{"compound": "amorphous InGaZnO_x (In/Ga/Zn molar ratio 2/1/1)", "system": "O atom (bonded to 3 In at 2.07 to 2.19 Å), sample 4, generated by quenching, no defect introduced", "method": "DFT (r2SCAN)", "remark": "such values missed their lab check; a learned potential made the glass", "¹⁷O C_Q [MHz]": 4.04, "quadrupolar asymmetry": 0.12}
{"compound": "amorphous InGaO_x (In/Ga = 3/1)", "system": "Ga atom (bonded to 4 O; 3.30 Å from the defect) at interstitial H (charge -1; as a hydroxyl; nearest metals In at 2.7 Å, In at 2.7 Å, In at 2.7 Å, Ga at 2.8 Å and In at 3.2 Å)", "method": "LAK on r²SCAN geometries", "remark": "such values missed their lab check; a learned potential made the glass; metals trap two of the electrons, and in HSE06 such forms are almost never as stable as charge +1; includes a lasting rearrangement of the glass", "⁷¹Ga quadrupole coupling constant (C_Q) [MHz]": 15.6}
{"compound": "hexagonal LuRh3B2", "space_group": "P6/mmm, hexagonal", "method": "TASK", "remark": "not checked against measurements", "AFS (sum of spin-up and spin-down) [Å⁻²]": 24.3, "average Fermi velocity [×10⁵ m/s]": 6.91, "g(EF), electronic density of states per atom at the Fermi level [states/(eV atom)]": 0.318}
{"compound": "amorphous Ga2O3", "system": "Ga atom (bonded to 4 O and 1 H; to 5 O without the defect; 1.85 Å from the defect) at an O vacancy holding one H (charge +1; as H on metal; the missing O was bonded to 3 Ga; nearest metals Ga at 1.8 Å, Ga at 1.8 Å, Ga at 2.6 Å, Ga at 3.1 Å and Ga at 3.4 Å)", "method": "HSE06 on r²SCAN geometries", "remark": "such values missed their lab check; a learned potential made the glass", "⁷¹Ga quadrupole coupling constant (C_Q) [MHz]": -14.3}
{"compound": "the gas-phase dissociative ionization e⁻ + SbOBr2 → SbOBr + Br⁺ + 2 e⁻", "method": "B2GP-PLYP-D3(BJ)//ωB97X-D3(BJ)", "remark": "not checked against measurements", "0 K thermochemical threshold energy [eV]": 12.64}
{"compound": "a-Zn2SiO4", "system": "reaction Zn-O + H2O → Zn-OH + H-O of one molecule with one Zn-O bond, for one 1.9 Å bond chosen as representative, with 4 O around the Zn under attack and 1 Si plus 2 Zn around the leaving O, at 113° and 119° to the bond", "method": "r²SCAN+rVV10", "remark": "a learned potential made the glass; other bonds change too; includes a lasting rearrangement of the glass", "ZPE correction to the energy of the reactant complex (relative to the isolated molecule and pristine glass) [eV]": 0.12}
{"compound": "Si-F cleavage by H2O(l) in Si(OH)3-F", "system": "+3 explicit H2O, pure H2O, associative", "method": "PBE0-D3(BJ)/SMD//B3LYP-D4", "remark": "this method missed its lab check", "Gibbs free energy barrier at 25 °C (largest rise from the reactants or any preceding minimum) [kJ/mol]": 74.8, "log10 of the Eyring rate constant per bond (s⁻¹) in pure water at 25 °C": -0.3}
{"compound": "Cl⁻ coordination to aqueous [IrCl4(H2O)2]⁻ that releases H2O and forms [IrCl5(H2O)]²⁻", "method": "ωB97M-V/SMD//B3LYP-D4 with no outer waters", "remark": "this method missed its lab check; the method's mean absolute error on like measurements is 8.1 log units", "decadic logarithm of the complexation constant at 25 °C": 3.8, "ΔrG° at 25 °C [kJ/mol]": -21.4}
{"compound": "amorphous InZnO_x (In/Zn = 5/1)", "system": "O atom (bonded to 3 In and 1 Zn; 2.57 Å from the defect) at an O vacancy (charge +2; the missing O was bonded to 4 In and 1 Zn; nearest metals Zn at 2.2 Å, In at 2.5 Å, In at 2.6 Å, In at 2.7 Å and In at 2.8 Å)", "method": "DFT (r2SCAN)", "remark": "such values missed their lab check; a learned potential made the glass; the sign means little, as η is near 1", "¹⁷O C_Q [MHz]": -1.72, "quadrupolar asymmetry": 0.97}
{"compound": "(032) twin in C54-type TiSi2", "system": "axis convention a < b < c (shortest to longest)", "method": "DFT (r2SCAN)", "remark": "not checked against measurements", "W_sep [J/m²]": 2.80}
{"compound": "single Rh adatom on bare Si0.5Ge0.5(100), with buckled dimers (p(2×2))", "system": "including reactions with the surface", "method": "r²SCAN+rVV10", "remark": "this method missed its lab check; an atom lies within the surface; it reacts with the surface, and a lower structure may well be missing", "−E_ads, relative to the free atom (positive for stable adsorption) [eV]": 5.28}
{"compound": "the reaction NH2N* → NH2* + N* on Rh(211)", "method": "RPBE//rev-vdW-DF2", "remark": "not checked against measurements", "reaction energy with each species adsorbed separately [eV]": -1.57}
{"compound": "ZrO2 with the monoclinic P21/c crystal structure", "system": "in-plane cell vectors of the polar phase's (001) plane scaled by 0% biaxial strain, own orientation of lowest energy", "method": "DFT (r2SCAN)", "remark": "not checked against measurements", "shortest cell edge in the pseudocubic setting [angstrom]": 5.072, "bpc (apc ≤ bpc ≤ cpc) [angstrom]": 5.286, "longest cell edge in the pseudocubic setting [angstrom]": 5.308}
{"compound": "amorphous Si40C44H60 (SiC:H, [H] = 42 at.%)", "system": "one Kr atom, at the limiting aperture of a single model cell, centered 1.01 Å from the closest atom of the undeformed glass, with a nearest contact of 2.29 Å from diffusant Kr to network H", "method": "rev-vdW-DF2 on r²SCAN+rVV10 geometries", "remark": "not checked against measurements; the glass is a bond-switching model", "ETS − E_gas for permeation (TS: highest point of the easiest path through the glass, gas: free-gas reference state) [eV]": 3.15, "diffusion activation energy ED (maximum along the most favourable pathway through the glass, measured from the most stable site) [eV]": 2.90}
{"compound": "amorphous In-Ga-Zn oxide (In:Ga:Zn = 2:2:1)", "system": "O atom (bonded to 2 In and 1 Ga at 1.88 to 2.19 Å), defect-free, quenched sample 6", "method": "HSE06 on r²SCAN geometries", "remark": "such values missed their lab check; a learned potential made the glass", "¹⁷O C_Q [MHz]": 5.04}
{"compound": "C–Sr pair (neutral atoms, isolated)", "system": "spin-polarized (unrestricted), lowest state found", "method": "scalar-relativistic CCSD(T)", "remark": "unlike r2SCAN's", "Nα − Nβ at R = 1.8 Å": 0.00}
{"compound": "the gas-phase ion-pair formation e⁻ + RhCp(CO)(NCMe) → Rh(CO)(NCMe)⁺ + Cp⁻ + e⁻", "system": "NCMe: acetonitrile", "method": "B2GP-PLYP-D3(BJ)//ωB97X-D3(BJ)", "remark": "not checked against measurements; a ground state's spin is unsure", "0 K thermochemical threshold energy [eV]": 8.28}
{"compound": "layered hexagonal (held flat) AlN with Lu on 16.7% of the cation sites", "system": "clamped to the wurtzite phase's (0001) plane at +2% biaxial strain, one quasi-random Al40Lu8N48 cell", "method": "r²SCAN+rVV10", "cell volume per cation [Å3]": 20.65, "ratio of the c to the a lattice parameter": 1.362, "mean in-plane stress (tensile positive) [GPa]": -16.2}
{"compound": "amorphous SiO2 with 4.1 OH per nm²", "system": "reaction O-H* + Mo(PhEt)2 → O-Mo(PhEt)(PhEt·H)* (Mo(PhEt)2 = bis(ethylbenzene)molybdenum), 1.45 nm² cell", "method": "r²SCAN+rVV10", "remark": "this method missed its lab check on barriers; a lower path may exist; an approximate top, which may be no true saddle; one patch of a glass that a learned potential made; the slab has a lower form", "ΔE‡ (from the adsorbed state) [eV]": 1.15, "TS energy relative to separated reactants [eV]": -0.10}
{"compound": "N on O's site in amorphous In-Ga-Zn oxide (In:Ga:Zn = 1:2:1)", "system": "charge -1, as a nitride ion, with N bonded to Ga at 1.87 Å, Zn at 1.94 Å, Zn at 1.99 Å, In at 2.20 Å", "method": "DFT (r2SCAN)", "remark": "a learned potential made the glass", "harmonic wavenumber of the highest localised defect vibration (host immobilised) [1/cm]": 706, "net charge on that N (Bader partitioning) [e]": -1.56}
{"compound": "Tc–Pt pair (neutral atoms, isolated)", "system": "spin-polarized (unrestricted), lowest state found", "method": "scalar-relativistic CCSD(T)", "remark": "less sure, as one determinant describes the pair poorly; unlike r2SCAN's", "Nα − Nβ at R = 1.1 Å": 1}
{"compound": "wurtzite ZnO", "space_group": "P63mc", "system": "F on O's site next to a vacancy of O, charge +1, Cs symmetry, atom: the defect's F, with 4 Zn as neighbours", "method": "PBEsol at r²SCAN's lattice", "Einstein frequency along the stiffest axis (all other atoms fixed) [1/cm]": 252}
{"compound": "a-Al2O3 slab with 7.2 surface OH per nm²", "system": "reaction [C2H5O]* + MoCl5 → Cl* + [C2H5O]MoCl4 at a full inhibitor layer of ethanol (bound by EtOH + OH* → C2H5O* + H2O; 5.4 per nm²), less one molecule per cell,, cell footprint 1.11 nm²", "method": "HSE06-D3(BJ)//r²SCAN+rVV10", "remark": "not checked against measurements; in the adsorbed product the ligand only bridges to the surface; one patch of a glass that a learned potential made; the slab has a lower form", "ΔE_rxn (separated reactants → adsorbed products) [eV]": -0.90}
{"compound": "NiAl", "space_group": "Pm-3m", "system": "free-standing 1.82 nm thick (110) film, 9 atomic layers, with 8.6 O atoms/nm² adsorbed in an ordered layer on the top face", "method": "PBEsol on rescaled r²SCAN geometries", "remark": "this method missed its lab check on elements' work functions", "work function Φ averaged over both faces [eV]": 5.24}